Simulation summary

r²SCAN+D3(BJ) predicts that Mg4SO3 in Amm2 has a highest zone-centre vibration of the computed cell of 608.1 cm⁻¹ and an energy of mixing from MgS and MgO in the P42/mnm structure of 121.6 meV/atom.
HSE06 gives Ga4Al2InP4Sb3 in Cm a highest zone-centre vibration of the computed cell of 427.3 cm⁻¹ and an energy of mixing from InGa6P4Sb3 and InAl6P4Sb3 in the Cm structure of -8.366 meV/atom.
HSE06 gives Lu4O4HF3 in Pm a highest zone-centre vibration of the computed cell of 1027 cm⁻¹ and an energy of mixing from LuOH and LuOF in the R-3m structure of 6.740 meV/atom.
HSE06 gives PdKCsICl3 in Pm a highest zone-centre vibration of the computed cell of 319.9 cm⁻¹ and an energy of mixing from CsKPdCl4 and CsKPdI4 in the Pmmm structure of 4.923 meV/atom.
HSEsol predicts that MoKCs2Br3F3 in Fmm2 has a highest zone-centre vibration of the computed cell of 489.6 cm⁻¹ and a largest spin moment on one atom of 1.872 μB.
Stillinger-Weber (force field) predicts that ZnHg2Se3 in Imm2 has a highest zone-centre vibration of the computed cell of 306.9 cm⁻¹.
PET-MAD-S 1.6 (machine-learned potential) predicts that PbCdSn2TeSe3 in Pmmm has a highest zone-centre vibration of the computed cell of 137.7 cm⁻¹ and an energy of mixing from PbCdSn2Se4 and PbCdSn2Te4 in the Pmmm structure of 13.21 meV/atom.
GGA-PBEsol gives Cd4SeS3 in P-43m a highest zone-centre vibration of the computed cell of 277.3 cm⁻¹ and an energy of mixing from CdS and CdSe in the F-43m structure of 4.499 meV/atom.
r²SCAN+D3(BJ)-ATM predicts that CsRbAu2F8 in Imm2 has a highest zone-centre vibration of the computed cell of 591.7 cm⁻¹.
r²SCAN gives In2SSe2 in Cm a highest zone-centre vibration of the computed cell of 345.0 cm⁻¹.
PET-MAD-S 1.6+D3(BJ) (machine-learned potential) gives Ga2BrCl in Amm2 (remark: doubtful: it relaxed to a cell whose proportions differ from the given one's by over 8%) a highest zone-centre vibration of the computed cell of 332.6 cm⁻¹.
PET-MAD-S 1.6 (machine-learned potential) gives AgPd2Pt2 in C2/m a highest zone-centre vibration of the computed cell of 208.2 cm⁻¹.